| Crystal | Space group | System | Theory | Remark | Result |
|---|---|---|---|---|---|
| extra Cu atom in hydrogenated amorphous silicon carbide (SiC:H) with 42% H | - | charge -1, mean over cells' lowest sites | r2SCAN | this method missed its lab check; the glass is a bond-switching model | NN distance around Cu 1.70 Å |
| interstitial Cu in amorphous MgSiO3 | - | charge 0, mean over cells' lowest sites | r2SCAN | this method missed its lab check; a learned potential made the glass | NN distance around Cu 1.96 Å |
| added Cu atom in a-SiN:H (H content 20 at.%) | - | charge 0, mean over cells' lowest sites | r2SCAN | this method missed its lab check; the glass is a bond-switching model; the guest binds to a flaw of the glass in some cells | NN distance around Cu 1.85 Å |
| interstitial Cu in amorphous HfSiO4 | - | charge -1, mean over cells' lowest sites | r2SCAN | this method missed its lab check; a learned potential made the glass | NN distance around Cu 2.00 Å |
| Cu atom dissolved interstitially in amorphous SiBCN with 8% H content | - | charge +1, mean over cells' lowest sites | r2SCAN | this method missed its lab check; the glass is a bond-switching model; the guest binds to a flaw of the glass in some cells | NN distance around Cu 1.94 Å |
| Ir | Fm-3m | substitutional Cu (Ir site) at the 1/2⟨110⟩ dislocation of edge character, Burgers vector 1/2⟨110⟩, line along ⟨112⟩, glide plane (111), one defect per 9.4 Å of line | PBEsol | - | bulk value of the shortest Cu bond length 2.7 Å; Löwdin partial charge of Cu in bulk material 0.56 e |
| interstitial Cu in amorphous La2Hf2O7 | - | charge +1, mean over cells' lowest sites | r2SCAN | this method missed its lab check; a learned potential made the glass | NN distance around Cu 1.88 Å |
| an extra Cu atom in amorphous HfO2 | - | charge +2, mean over cells' lowest sites | r2SCAN | this method missed its lab check; a learned potential made the glass | NN distance around Cu 1.85 Å |
| interstitial Cu in amorphous Nb2O5 | - | charge +2, mean over cells' lowest sites | r2SCAN | this method missed its lab check; a learned potential made the glass | NN distance around Cu 1.94 Å |
| interstitial Cu in a-SiCN:H with 39 at.% H | - | charge +2, mean over cells' lowest sites | r2SCAN | this method missed its lab check; the glass is a bond-switching model; an electronic state is unsure | NN distance around Cu 1.78 Å |
| SiC | P6_3mc | Cu_Si at the C-core 90° Shockley partial in the basal plane, 4H polytype, Burgers vector 1/3⟨1-100⟩, line along ⟨11-20⟩, glide plane (0001), core structure: glide set, with the double-period reconstruction, one defect per 12.3 Å of line | r2SCAN | - | dNN(Cu), bulk, q = -1 1.99 Å; Löwdin atomic charge on Cu in the bulk (q = -1) 1.12 e; Hirshfeld moment on the Cu atom in the bulk crystal (q = -1) 0.62 Bohr magnetons |
| interstitial Cu in amorphous WO3 | - | charge +2, mean over cells' lowest sites | r2SCAN | this method missed its lab check; a learned potential made the glass | NN distance around Cu 1.85 Å |